{"compound": "KSbO3 (potassium metaantimonate)", "space_group": "Fd-3m", "method": "DFT-r2SCAN", "D_calc [g/cm³]": 4.81, "E_coh [eV atom⁻¹]": 4.15}
{"compound": "CPa2", "space_group": "P-3m1", "method": "DFT-r2SCAN", "atomic volume [Å³ per atom]": 20.1}